First-principles data

At the LDA level, Sc3GeN [Pm-3m] shows a ΔEf of -1.45 eV atom⁻¹. According to GGA-PBEsol, TiV5C4 [P4/m] has a DOS near EF (about ±0.2 eV) of 0.521 states/eV per atom, a G_Hill of 186.8 GPa, a VRH-averaged elastic modulus E of 461.8 GPa, a C11 of 561.4 GPa, a C12 of 123.8 GPa and a C13 of 181.7 GPa.